First-principles data

We ran r2SCAN + a Boltzmann size-effect model on orthorhombic Pd₂In (Pnma) (single-crystalline, (011) top surface, in-plane current with I ⟂ [100], specularity parameter p = 0 at all surfaces) (remark: not checked against measurements; its bulk resistivity comes from a calculation that missed its lab check) and found that its thin-film resistivity at 295 K (5 nm thick) is 21.4 μΩ cm, its thin-film resistivity at 295 K (10 nm thick) is 14.8 μΩ cm and its thin-film resistivity at 295 K (20 nm thick) is 11.2 μΩ cm.
We ran r2SCAN+rVV10 on the reaction Si-O + H2 → Si-H + H-O of one molecule with one Si-O bond in Hf₂Si₂O₅N₂ in non-crystalline form (at one 1.63 Å bond picked for a low product, with the attacked Si bonded to 1 O and 3 N, and the leaving O to 1 Si and 2 Hf at angles of 123° and 126° to the bond, in the product) (remark: a learned potential made the glass; other bonds change too) and found that its distance from the attacked Si to the leaving O is 3.27 Å, its distance from the attacked Si to the molecule's attacking H is 1.51 Å, its distance from the molecule's attacking H to the transferred H is 2.88 Å and its distance from the leaving O to the transferred H is 0.98 Å.
When the AlClI₃* → AlClI₂* + I* step on a θ-CuAl₂(101) slab with mixed Al/Cu termination is calculated with optB88-vdW//rev-vdW-DF2 (remark: this method puts whole depositions too far uphill), the reaction energy (each species adsorbed separately) is -0.78 eV.
When dissociation of adsorbed TaI₅ into TaI₄* and I* on Al-terminated Al₃Ta(110) bearing 5.0 C₂H₅ per nm² (1.4 nm² surface supercell) is calculated with harmonic transition-state theory on rev-vdW-DF2 (remark: this method missed its lab check on clean surfaces' barriers; the layer rearranges into a higher form than its reference, and a lower one may exist; may be too fast, as any rise to the separated fragments isn't counted), the log10 of the forward rate constant in s⁻¹ (200 °C) is 8.7, the log10 of the forward rate constant in s⁻¹ (300 °C) is 9.4 and the log10 of the forward rate constant in s⁻¹ (400 °C) is 9.9.